First-principles data

transition-state theory on HSE06-D3(BJ)//r²SCAN+rVV10 with a ωB97M-V cluster correction gives the etch step (*O)3SiF + CH3F(g) → (*O)2SiF2 + *OCH3 (CH3F breaking the Si-O back bond) on amorphous SiO₂ with a surface OH density of 4.1 nm⁻² (fourfold-coordinated Si, initially 1.58 Å from F and 1.60/1.61/1.63 Å from its O neighbors, 1.63 Å bond dissociates, 1.45 nm² simulation cell) (remark: r2SCAN+rVV10 missed its lab check on barriers; one patch of a glass that a learned potential made; one site of one small amorphous model; the reference surface relaxed to a lower form; the surface is metastable, as it has a lower form) a log10 of the reaction rate per free site in s⁻¹ from the gas phase at 1 Torr and 25 °C of -36.7, a log10 of the reaction rate per free site in s⁻¹ from the gas phase at 1 Torr and 250 °C of -20.0, a log10 of the reaction rate per free site in s⁻¹ from the gas phase at 1 Torr and 600 °C of -10.8, a decadic logarithm of the barrier-crossing rate constant in s⁻¹ from the adsorbed state at 25 °C of -32.4, a decadic logarithm of the barrier-crossing rate constant in s⁻¹ from the adsorbed state at 250 °C of -13.5 and a decadic logarithm of the barrier-crossing rate constant in s⁻¹ from the adsorbed state at 600 °C of -3.4.
transition-state theory on RPBE//r²SCAN+rVV10 predicts that the etch step (*Si)2(*SiCl)SiCl + HCl(g) → (*Si)(*SiCl)SiCl2 + *SiH (HCl breaking the Si-Si back bond; biaxially strained by -2%) on Si(100)-2×1 with the dangling bond of every dimer atom saturated by one Cl (A_cell = 1.14 nm²) (remark: r2SCAN+rVV10 missed its lab check on barriers; a higher saddle may lie on the way; a lower path may exist) has a log10 of the reaction rate per free site in s⁻¹ from the gas phase at 1 Torr and 25 °C of -38.5, a log10 of the reaction rate per free site in s⁻¹ from the gas phase at 1 Torr and 250 °C of -20.7 and a log10 of the reaction rate per free site in s⁻¹ from the gas phase at 1 Torr and 600 °C of -11.2.
transition-state theory on r²SCAN+rVV10 gives the reaction PH3(g) → PH2* + H* (dissociative adsorption) at the two atoms of one dimer (bare Ge and bare Ge) on clean Si₀.₅Ge₀.₅(001)-(2×1) with a_in-plane = a_Si (ε = −2.0%) (in-plane supercell area 2.36 nm²) (remark: this method missed its lab check on barriers; one random arrangement of the alloy) a log10 of the reaction rate per free site in s⁻¹ from the gas at 1 Torr and 400 °C of 3.1, a log10 of the reaction rate per free site in s⁻¹ from the gas at 1 Torr and 600 °C of 2.9, a log10 of the reaction rate per free site in s⁻¹ from the gas at 1 Torr and 800 °C of 2.9 and a log10 of the reaction rate per free site in s⁻¹ from the gas at 1 Torr and 1000 °C of 2.9.